Calculated properties

We ran DFT-r2SCAN on In6AlAs7 in Cm (under uniaxial strain of +0.8% in the [100] direction) and found that its lattice parameter a is 18.77 Å, its unit-cell parameter b is 4.263 Å, its c is 10.46 Å, its ρ_calc is 5.319 g/cc, its average distance from each atom to its closest neighbor is 2.592 Å and its shortest In nearest-neighbour distance is 2.631 Å.

When HNiO2 in Cmcm is calculated with DFT-PBEsol, the cell volume per atom is 7.7 Å^3/atom.

When Al3B5As8 in Pm is calculated with PBE+D3(BJ), the electronic DOS in a window of about ±0.4 eV centered on the Fermi energy is 0.205 states/eV per atom.

When SrAl2B2S7 in R32 is calculated with PBE+D3(BJ), the CBM effective mass is 1.02 m₀.

When CoPtNi6 in P4/mmm is calculated with PET-OMat-S (machine-learned potential), the cell volume per atom is 11.5 Å^3/atom.

When La2Zr2O7 in Fd-3m (-0.8% uniaxial strain along [001]) is calculated with SCAN, the calculated smallest direct gap is 4.366 eV.

When a nanosheet of ordered WS0.5Se1.5 (uniaxially strained in-plane by +1%, normal to a shortest lattice vector) is calculated with DFT-PBE (remark: doubtful), the ionisation energy is 5.08 eV.

We ran PW91 on Hf2NbC3 in P-3m1 (lattice fixed to that of Ta2NbC3) and found that its DOS at the Fermi level is 0.254 states/eV per atom.

We ran DFT-PBE on Mn2HfSi2 in Pbcm and found that its highest spin magnetic moment among all atomic sites is 1.930 μ_B.

When In5N2P3 in Cm (under biaxial strain of -3% in the (11-20) plane) is calculated with DFT-r2SCAN, the distance from P to its farthest first-shell neighbor is 2.503 Å and the εzz (z normal to the (11-20) plane) is 2.624 %.

When Al6N5P in P3m1 (under biaxial strain of -2% in the (0001) plane) is calculated with PET-MAD-S 1.6 (machine-learned potential), the cell volume per atom is 11.3 Å^3/atom.

We ran DFT-PBEsol on K2Ag2SeTe in P4mm (under uniaxial strain of +2.4% in the [001] direction) (remark: without LO-TO splitting) and found that its highest-frequency Γ mode without LO–TO splitting is 142 cm^-1.

We ran SevenNet-0 (machine-learned potential) on RuRh in R-3m and found that its energy per atom referenced to the P2/m structure is 1.23 meV atom⁻¹.

When antifluorite dipotassium telluride (at a pressure of 2 GPa) is calculated with DFT-HSE06, the calculated VBM–CBM gap is 3.10 eV.

When Ti2ZrWSi4 in Pm is calculated with PET-OMat-S (machine-learned potential), the formation energy from the elements is -0.59 eV atom⁻¹.

When B2 YAu is calculated with DFT-r2SCAN, the calculated VBM–CBM gap is 0.00 eV.

When ordered Si0.3125Ge0.6875 in P3m1 is calculated with DFT (LDA), the calculated VBM–CBM gap is 0.25 eV.

We ran DFT-PBEsol on VP2O7 in P2_1/c and found that its highest spin magnetic moment among all atomic sites is 0.804 μ_B.

We ran DFT (LDA) on AgAuHgSiS4 in I-4 and found that its cell volume per atom is 21.1 Å^3/atom.

When Ge6TeSe5 in Cm (under uniaxial strain of -1.2% in the [001] direction) is calculated with DFT-PBEsol, the lattice parameter a is 7.066 Å, the unit-cell parameter b is 11.91 Å, the c is 6.774 Å, the ρ_calc is 5.907 g/cc, the average distance from each atom to its closest neighbor is 2.660 Å and the shortest Te nearest-neighbour distance is 2.805 Å.

We ran DFT-PBE on Sr2PbSnO6 in P4/mmm (remark: doubtful: it includes the strain energy of another functional's geometry) and found that its formation energy from the elements is -1.76 eV atom⁻¹.

We ran DFT-PBEsol on W3Mo2Si10 in C2/m (-1% uniaxial strain along [001]) and found that its distance from Si to its farthest first-shell neighbor is 2.626 Å and its average Poisson strain is 0.189 %.

When wurtzite magnesium telluride (+3% equibiaxial strain in (10-10), other strain components zero) is calculated with PET-MAD-S 1.6 (machine-learned potential), the E_strain is 14.58 meV atom⁻¹ and the average in-plane stress (tensile positive) is 2.175 GPa.

When TiAl in P-6m2 is calculated with EAM (force field) (remark: without LO-TO splitting), the highest-frequency Γ mode without LO–TO splitting is 278 cm^-1.

When MnFeAlSb in P2_1 (under uniaxial strain of -1.5% in the [001] direction) is calculated with DFT-PBE, the electronic DOS in a window of about ±0.2 eV centered on the Fermi energy is 0.777 states/eV per atom, the spin polarization around the Fermi energy is -57.87 %, the highest spin magnetic moment among all atomic sites is 2.333 μ_B, the E_strain is 1.728 meV atom⁻¹ and the uniaxial tensile stress (negative in compression) is -2.490 GPa.

When ordered Ta0.5Nb0.5Mo in P2/m is calculated with DFT-PBEsol, the cell volume per atom is 16.3 Å^3/atom.

When MgCdAsCl in P3m1 is calculated with PET-OMat-S (machine-learned potential), the Hill shear modulus is 9.97 GPa, the E_VRH is 26.87 GPa, the elastic stiffness constant C11 is 47.55 GPa, the elastic stiffness constant C12 is 34.16 GPa, the elastic stiffness constant C13 is 16.26 GPa and the elastic stiffness constant C33 is 41.19 GPa.

We ran DFT-PBE on Mg4As2O9 in P-3 (at a pressure of 8 GPa) and found that its lattice parameter a is 5.002 Å, its c is 13.38 Å, its ρ_calc is 4.478 g/cc, its average distance from each atom to its closest neighbor is 1.874 Å, its shortest As nearest-neighbour distance is 1.766 Å and its distance from As to its farthest first-shell neighbor is 1.926 Å.

We ran DFT-PBEsol on Pb2SnTiO6 in Fm-3m (at 4.5 GPa) and found that its calculated smallest direct gap is 2.615 eV.

We ran DFT-PBE on a sheet of MoSe2 (on the lattice of MoS2) and found that its E_vac − E_CBM is 3.76 eV.

We ran revPBE on rock salt magnesia (remark: doubtful: it includes the strain energy of another functional's geometry) and found that its energy per atom referenced to the R-3m structure is -58.67 meV atom⁻¹.

When WMoIrCu in Pmm2 is calculated with DFT-PBEsol, the calculated VBM–CBM gap is 0.00 eV.